crystal, space group, case, functional, longest distance from O to its first shell of neighbours [Å], strain normal to the (010) plane [%]
C4H10N2O4, Pccn, -1% biaxial strain parallel to (010), r2SCAN+D3(BJ), 1.267, 0.676